Simulation summary

Within MS0, Ba₃Lu₂O₆ in I4/mmm is found to have a harmonic mean of the directional hole effective masses of 1.520 m_0.
Within HSE06 hybrid DFT, delafossite CuGaO2 in R-3m (+1.5% uniaxial strain along [11-20]) (remark: doubtful: two programs disagree under PBEsol) is found to have a harmonic mean of the directional hole effective masses of 2.051 m_0.
Cs₄CdZnGe₂ in C2/m was studied in DFT (PBEsol) (remark: doubtful: the gap is so narrow that the bands may be inverted), where its harmonic mean of the directional hole effective masses equals 0.418 m_0.
Within DFT (PBEsol), TlAsP2Se6 in P21 (on the lattice of TlAsP2S6) is found to have a harmonic mean of the directional hole effective masses of 0.482 m_0.